First-principles data

Compound & Symmetry & Case & Method & Remark & Result \\
\hline
a-SiO2 (4.1 OH/nm²) & - & reaction O-[C3H9Si]* + WCl5 → O-WCl4* + [C3H9Si]Cl at a full inhibitor layer of (dimethylamino)trimethylsilane (bound by SiMe3(NMe2) + H* → SiC3H9* + C2H7N; 2.8 per nm²), surface cell area 1.45 nm², p = 10 Pa & transition-state theory on rev-vdW-DF2//r²SCAN+rVV10 & not checked against measurements; one patch of a glass that a learned potential made; the slab has a lower form; with estimated vibrations & base-10 logarithm of the per-site net rate in s⁻¹ at 250 °C, assuming no competing reactions -15.2; base-10 logarithm of the per-site net rate in s⁻¹ at 400 °C, assuming no competing reactions -11.9; base-10 logarithm of the per-site net rate in s⁻¹ at 550 °C, assuming no competing reactions -9.7 \\
shorted capacitor of monoclinic (P21/c) ZrO2 (001) between Si-ended CoSi2(001) electrodes & - & 8 cation planes thick, clamped to the polar phase's lattice, twofold axis a along the polar phase's long axis, fluorite-type CoSi2 strained to fit the film, abrupt single-domain model & LDA on r²SCAN+rVV10 geometries & not checked against measurements & OOP electric field magnitude in the film 0.0 MV/cm \\
monoclinic InGaZnO4 & P2/m & (V_Ga + H_i) complex, ordered cations, spin moment of 1 μB in the +1 charge state and 0 μB in the 0 charge state & HSE06 hybrid DFT & one charge is never the lowest (negative U); such energies were too low in their lab check & classical (Franck-Condon) emission energy for radiative electron capture at charge +1 0.07 eV; vertical optical ionization energy, electron to the conduction band, initial charge state 0 2.80 eV; classical (Franck-Condon) emission energy for radiative hole capture at charge 0 0.22 eV; vertical photoionisation energy for hole release from charge state +1 2.95 eV \\
amorphous Si3N4 film surface with NH2 and NH site densities of 4.3 and 4.3 nm⁻², respectively & - & MoO2Cl2 adsorbed on a full inhibitor layer of 1,2,4-triazole (bound by triazole + NH2* → C2H2N3* + NH3; 3.4 per nm²), surface cell area 1.16 nm², p = 10 Pa & transition-state theory on r²SCAN+rVV10 & not checked against measurements; one patch of a glass that a learned potential made; the slab has a lower form; with estimated vibrations & log₁₀ of the equilibrium fractional surface coverage of the undissociated molecule at 400 °C, reactions excluded -4.1 \\